Simulation summary

According to WC, Ta5Sb (P2/m) (remark: doubtful: it includes the strain energy of another functional's geometry) has a formation energy per atom of -0.04 eV/atom. According to GGA-PBEsol, Pb5Sr3O8 (Cm) has a formation energy per atom of -1.75 eV/atom. At the HSE06 level, Y2SrSe4 (P2/m) shows a formation energy per atom of -2.21 eV/atom. According to HSE06, RhZnSi2 (Pmmn) has a formation energy per atom of -0.39 eV/atom. According to OFR2, Pt7Fe2 (P-31m) (remark: doubtful: it includes the strain energy of another functional's geometry) has a formation energy per atom of -0.15 eV/atom. According to LDA, C5H8F4N2O (C2/c) (remark: doubtful: it includes the strain energy of another functional's geometry) has a formation energy per atom of -0.36 eV/atom. At the r2SCAN+D3(BJ) level, C26H26Br2N2S3 (P-1) (remark: doubtful: it includes the strain energy of another functional's geometry) shows a formation energy per atom of -0.06 eV/atom. According to BEEF-vdW, Ni2PdRhSi2 (P4mm) has a formation energy per atom of -0.66 eV/atom. At the SevenNet-0 (machine-learned potential) level, RuGdNaH6 (F-43m) shows a formation energy per atom of -0.57 eV/atom. According to LAK, ZnPb5SeTe5 (P3m1) (remark: doubtful: it includes the strain energy of another functional's geometry) has a formation energy per atom of -0.44 eV/atom. According to HSE06, CuNiSrSi (P63mc) (remark: doubtful: it includes the strain energy of another functional's geometry) has a formation energy per atom of -0.39 eV/atom. According to MS-B86bl, Pt2TaS2Se4 (P3m1) (remark: doubtful: it includes the strain energy of another functional's geometry) has a formation energy per atom of -0.44 eV/atom. According to PET-OMat-S (machine-learned potential), NiMnS2 (R-3m) has a formation energy per atom of -0.33 eV/atom. At the GGA-PBEsol level, Ni2AuSn4 (R-3m) shows a formation energy per atom of -0.28 eV/atom. According to GGA-PBEsol, Nb2Cr3 (I4/mmm) has a formation energy per atom of 0.07 eV/atom. According to r²SCAN, Ta3B4 (Immm) has a formation energy per atom of -0.81 eV/atom. According to MACE-MPA-0 (machine-learned potential), Mn3Fe2Pt (P3m1) (remark: not the ground state) has a formation energy per atom of 0.05 eV/atom. According to HSE06, Lu2CS (R-3m) (remark: doubtful: it includes the strain energy of another functional's geometry) has a formation energy per atom of -1.47 eV/atom. According to MACE-MPA-0 (machine-learned potential), Ir2RuCr (P4/mmm) has a formation energy per atom of -0.15 eV/atom. At the PET-OMat-S (machine-learned potential) level, Fe6CoW (Fmmm) shows a formation energy per atom of 0.11 eV/atom. At the PET-OMat-S (machine-learned potential) level, Mn4Nb2GeSi (P4/mmm) shows a formation energy per atom of -0.21 eV/atom. At the LDA level, Mg3SSe2 (Immm) (remark: doubtful: it includes the strain energy of another functional's geometry) shows a formation energy per atom of -1.38 eV/atom. At the PET-MAD-S 1.6 (machine-learned potential) level, Ge3Pb5 (Fmm2) shows a formation energy per atom of 0.21 eV/atom. At the WC level, AgH2OCl (Pmma) shows a formation energy per atom of -0.74 eV/atom.